Simulation summary

| Compound | Space group | Case | Functional | Remark | Result |
|---|---|---|---|---|---|
| lithium metaborate | P21/c | at a pressure of 6 GPa | PW91 | doubtful | hole mass (harmonic mean over directions) 2.490 m_e |
| Ge2HfTiO6 | Fm-3m | - | RPBE | doubtful | hole mass (harmonic mean over directions) 1.604 m_e |
| PZT 50/50 | P4/mmm | - | vdW-DF2 | doubtful | hole mass (harmonic mean over directions) 0.466 m_e |
| ordered AlP0.4As0.6 | R3m | +1% biaxial strain parallel to (0001), zero out-of-plane strain | DFT (PBE) | - | hole mass (harmonic mean over directions) 0.272 m_e; energy relative to the unstrained cell 2.348 meV/atom; mean in-plane stress, positive in tension 1.722 GPa |
| Li2SbNbO6 | R-3 | uniaxially strained by -1% along [11-20] | DFT (PBE) | doubtful | hole mass (harmonic mean over directions) 2.241 m_e |
| Na3LiCl3I | R3m | (0001) biaxial strain, ε = +2% | DFT (PBEsol) | - | hole mass (harmonic mean over directions) 0.687 m_e; energy relative to the unstrained cell 2.292 meV/atom; mean in-plane stress, positive in tension 0.818 GPa |
| ordered Ga0.5In1.5O3 | R3 | - | DFT (PBEsol) | doubtful | hole mass (harmonic mean over directions) 1.661 m_e |
| Hf2Zr3O10 | I4/mmm | +2.25% biaxial strain in the (001) plane | DFT (PBE) | - | hole mass (harmonic mean over directions) 0.711 m_e; energy relative to the unstrained cell 19.46 meV/atom; mean in-plane stress, positive in tension 12.44 GPa |
| GeSi2N4 | P21/m | at 10 GPa | GFN1-xTB (tight binding) | - | hole mass (harmonic mean over directions) 2.085 m_e |
| GeSi2 | P-3m1 | uniaxially strained by +2.4% along [1-100] | DFT (PBEsol) | - | hole mass (harmonic mean over directions) 0.160 m_e; energy relative to the unstrained cell 5.431 meV/atom; uniaxial stress, positive in tension 3.522 GPa |
| MgSnO2 | P4mm | - | rev-vdW-DF2 | doubtful | hole mass (harmonic mean over directions) 2.647 m_e |
| PbBi2Se4 | - | two-dimensional structure, +3% in-plane uniaxial strain perpendicular to the shortest lattice vector, other dimensions fixed | DFT (r2SCAN) | - | hole mass (harmonic mean over directions) 0.838 m_e; energy relative to the unstrained cell 5.367 meV/atom; uniaxial stress, positive in tension 2.653 N/m |